First-principles data

crystal	space group	functional	result
Ni9Cr2Ti	P4/mmm, tetragonal	PBEsol	site magnetic moment (max.) 1.99 μB; saturation magnetic polarisation Js 0.39 T; abs((N_↑ − N_↓)/(N_↑ + N_↓)) at EF 90 %; energy gain of the FM state over the most stable alternative spin configuration 9 meV per magnetic atom
SrLaTe2	R-3m	r2SCAN	enthalpy of formation -1.9 eV atom⁻¹